Computed values

When gaseous PH3 (name: phosphine) is calculated with ωB97M-V//ωB97X-D3(BJ), the vertical ionisation energy (VIE) is 10.55 eV.
When gaseous OsS2 (name: osmium disulfide) is calculated with r2SCAN-D4//ωB97X-D3(BJ) (remark: not checked against measurements), the vertical ionisation energy (VIE) is 8.65 eV, the IE_ad is 8.60 eV, the vertical electron affinity (VEA) is 2.46 eV and the electron affinity E(optimized neutral) − E(optimized anion) is 2.74 eV.
We ran r2SCAN-D4//ωB97X-D3(BJ) on gaseous [CuH]2 (name: copper monohydride dimer) (remark: not checked against measurements; the double hybrid and the other functionals disagree) and found that its vertical ionisation energy (VIE) is 8.32 eV.
When gaseous SiMe2Cl (name: chlorodimethylsilicon) is calculated with r2SCAN-D4//ωB97X-D3(BJ) (remark: not checked against measurements), the vertical ionisation energy (VIE) is 7.90 eV, the IE_ad is 6.80 eV, the vertical electron affinity (VEA) is 0.57 eV and the vertical detachment energy of the anion is 1.97 eV.
When gaseous Ru(CO)4(PH3) (name: tetracarbonyl(phosphine)ruthenium) is calculated with r2SCAN-D4//ωB97X-D3(BJ) (remark: not checked against measurements), the vertical ionisation energy (VIE) is 8.00 eV and the IE_ad is 7.19 eV.
We ran ωB97M-V//ωB97X-D3(BJ) on gaseous PH(NH2) (name: amidohydridophosphorus) (remark: not checked against measurements; a structure keeps a stray imaginary mode) and found that its vertical ionisation energy (VIE) is 7.38 eV, its IE_ad is 7.29 eV and its electron affinity E(optimized neutral) − E(optimized anion) is 0.55 eV.
We ran CCSD(T)//ωB97X-D3(BJ) on gaseous SiHFClI (name: chlorofluoroiodosilane) and found that its vertical ionisation energy (VIE) is 10.26 eV and its IE_ad is 9.88 eV.
We ran r2SCAN-D4//ωB97X-D3(BJ) on gaseous V(NMe2)2 (name: bis(dimethylamido)vanadium) (remark: not checked against measurements) and found that its vertical ionisation energy (VIE) is 6.32 eV, its IE_ad is 5.80 eV and its vertical electron affinity (VEA) is 0.03 eV.
When gaseous MnI(CO)4 (name: tetracarbonyliodomanganese) is calculated with ωB97M-V//ωB97X-D3(BJ) (remark: not checked against measurements; the double hybrid and the other functionals disagree), the vertical ionisation energy (VIE) is 8.65 eV.
When gaseous As4 (name: tetraarsenic) is calculated with CCSD(T)//ωB97X-D3(BJ), the vertical ionisation energy (VIE) is 8.94 eV and the IE_ad is 8.44 eV.
When gaseous HfOBr2 (name: dibromooxohafnium) is calculated with r2SCAN-D4//ωB97X-D3(BJ) (remark: not checked against measurements), the vertical ionisation energy (VIE) is 10.19 eV, the IE_ad is 9.93 eV, the vertical electron affinity (VEA) is 2.23 eV, the electron affinity E(optimized neutral) − E(optimized anion) is 2.29 eV and the vertical detachment energy of the anion is 2.43 eV.
We ran B2GP-PLYP-D3(BJ)//ωB97X-D3(BJ) on gaseous TaCl(OEt) (name: chloro(ethoxo)tantalum) (remark: not checked against measurements; a ground state's spin is unsure) and found that its vertical ionisation energy (VIE) is 7.23 eV, its IE_ad is 7.01 eV, its vertical electron affinity (VEA) is 0.76 eV, its electron affinity E(optimized neutral) − E(optimized anion) is 0.84 eV and its vertical detachment energy of the anion is 1.13 eV.